{"compound": "α-cristobalite SiO2(101) surface with 4.9 single silanol groups per nm²", "system": "loss peak (mostly the O-H stretch of hydrogen-bonded OH bonded to Hf) in the infrared difference spectrum (after less before, reacting groups only, field normal to the surface, 20 cm-1 line width) of the step O-Hf(C5H5)(OH)2* + H2O → O-Hf(OH)3* + CpH (earlier: HfCp(NMe2)3 binds at O-H and loses NMe2 as HNMe2, then H2O replaces the grafted group's NMe2 with OH, releasing HNMe2 (twice)), 1.6 nm² cell", "method": "r2SCAN+rVV10", "remark": "such values missed their lab check in r2SCAN+rVV10; the product may have lower forms", "harmonic normal-mode frequency [1/cm]": 3668}